DFT results

According to PBE, rhombohedral Na2TaNbO6 [R3m, No. 160] has an E_f of -2.6 eV/atom. At the PET-MAD-S 1.6+D3(BJ) (machine-learned potential) level, Na3Li3Cl4I2 [P2/m] shows an E_f of -1.9 eV/atom. At the PBE level, YRuBi [F-43m] shows an E_f of -0.3 eV/atom. At the r²SCAN level, orthorhombic niobium pentoxide (Nb2O5) [Pmmn, No. 59] shows an E_f of -2.9 eV/atom. In experiments on Nb2O5 (phase not stated), the formation enthalpy is -1898.7 kJ/mol. At the LDA level, trigonal GaAlN2 [P3m1, No. 156] (remark: doubtful: it includes the strain energy of another functional's geometry) shows an E_f of -1.3 eV/atom. According to rVV10, a two-dimensional structure of rhombohedral GST124 (GeSb2Te4) [R3m, No. 160] (1 layer thick) has an E_f of 0.0 eV/atom. At the PBE+D3(BJ) level, TiWMoReS8 [Pmm2] shows an E_f of -1.0 eV/atom. At the MACE-MPA-0 (machine-learned potential) level, trigonal Ag6AlIn5O12 [P-31m, No. 162] shows an E_f of -1.3 eV/atom. According to PBE, orthorhombic W3MoSi8 [Immm, No. 71] has an E_f of -0.4 eV/atom. According to PBE+D3(BJ), rhombohedral InGaS2 [R3m, No. 160] has an E_f of -0.6 eV/atom. According to PBEsol, rhombohedral Zn2SSe [R3m, No. 160] has an E_f of -0.7 eV/atom. At the PBEsol level, a two-dimensional structure of ZrSnS2TeSe shows an E_f of -0.8 eV/atom. At the PBE level, a two-dimensional structure of Sn3S3Te2Se shows an E_f of -0.2 eV/atom. According to PET-MAD-S 1.6 (machine-learned potential), trigonal Al3GaAs2Sb2 [P3m1, No. 156] has an E_f of -0.4 eV/atom. According to PBE+D3, a two-dimensional structure of trigonal In2SeS [P-3m1, No. 164] (1 layer thick) has an E_f of -0.5 eV/atom. At the PBEsol level, SnGeSi6O16 [C2] shows an E_f of -2.5 eV/atom.